Simulation summary

Calculations on tetragonal perovskite PbTiO₃ (-1.5% uniaxial strain along [001]) with LDA yield a computed smallest direct gap of 2.745 eV.
Calculations on orthorhombic SrCdAsCl (Pmm2) with PBEsol yield a computed band gap of 0.00 eV.
Calculations on rhombohedral intermetallic Ba₄HgCdSn₂ (R3̄m) with SevenNet-0 (machine-learned potential) (remark: without LO-TO splitting) yield a highest zone-center phonon frequency of 62 cm⁻¹.
With r2SCAN, we obtain for orthorhombic ordered Nb₀.₇₅Ta₀.₂₅O₂ (C222) (at 4 GPa) a volume of 11.7 Å³ per atom.
With EAM (force field), we obtain for rhombohedral intermetallic Fe₂Ni₃ (R3̄m) (+0.75% biaxial strain in the (0001) plane) an energy relative to the unstrained cell of 1.234 meV/atom and a mean in-plane stress, positive in tension of 2.340 GPa.
Calculations on tetragonal Ti₂HgC₂ (titanium mercury carbide) (P4mm) (+1.5% uniaxial strain along [110]) with PBEsol yield a computed band gap of 0.00 eV.
Calculations on La2Zr2O7 (Fd-3m) (+3% uniaxial strain along [001]) with RPBE yield a computed smallest direct gap of 4.010 eV.
Calculations on BaPbSn2O6 (Pmm2) with SevenNet-l3i5 (machine-learned potential) yield a bulk modulus of 125 GPa.
With SevenNet-0 (machine-learned potential), we obtain for rhombohedral LaCo₃B₄O₁₂ (R32) a volume of 10.4 Å³ per atom.
With PET-OMAD-S+D3(BJ) (machine-learned potential), we obtain for monoclinic In₃GaAl₂Sb₆ (indium gallium aluminum antimonide) (Cm) a volume of 30.5 Å³ per atom.
With PBE+D3(BJ), we obtain for monoclinic TaMoSe₄ (tantalum molybdenum selenide) (Cm) a density of states within about 0.2 eV of the Fermi level of 0.529 states/eV per atom.
Calculations on hexagonal Sc₂CuS₃Se (P6̄m2) (-0.75% uniaxial strain along [11-20]) with PBE+D3(BJ) yield a mean transverse strain of 0.256 %.
Calculations on rhombohedral NaLiNb₂O₆ (sodium lithium niobium oxide) (R3) (+2% biaxial strain in the (0001) plane) with r2SCAN yield a mean electron effective mass of 1.15 electron masses.
With PBE, we obtain for hexagonal intermetallic Tl₃Pb (P6₃/mmc) a computed band gap of 0.00 eV.
With PBEsol, we obtain for tetragonal intermetallic TlGaBi₂ (P4/mmm) (on the lattice of TlInBi2) a density of states within about 0.2 eV of the Fermi level of 0.466 states/eV per atom.
With PET-OMat-S+D3(BJ) (machine-learned potential), we obtain for zinc-blende AlP (F-43m) a volume of 20.3 Å³ per atom.
Calculations on Zn2HgSn (Cm) with MACE-MPA-0 (machine-learned potential) (remark: without LO-TO splitting) yield a highest zone-center phonon frequency of 150 cm⁻¹.
With GFN1-xTB (tight binding), we obtain for monoclinic ordered Sn₀.₅Si₂.₅C (Cm) (+1.5% biaxial strain in the (001) plane) a volume of 17.4 Å³ per atom.
With LDA, we obtain for trigonal SnTiTe₄ (tin titanium telluride) (P3̄m1) (at 4.5 GPa) a density of states within about 0.2 eV of the Fermi level of 0.568 states/eV per atom.
Calculations on monoclinic Ga₂Al₂As₃Bi (Pm) (+1.5% biaxial strain in the (001) plane) with PBE yield an energy relative to the unstrained cell of 4.303 meV/atom and a mean in-plane stress, positive in tension of 1.746 GPa.
With MACE-MPA-0 (machine-learned potential), we obtain for CuAl4 (R-3m) a volume of 15.4 Å³ per atom.
With LAK, we obtain for monoclinic Li₃Mn₃SbO₈ (C2/m) a net magnetic moment of 0.20 μB per atom.
Calculations on monoclinic ScInYGaN₄ (P2/m) with WC yield a formation energy of -1.10 eV per atom.
Calculations on L21 NbFe₂Al (+1.5% biaxial strain in the (001) plane) with PBE yield a volume of 13.2 Å³ per atom.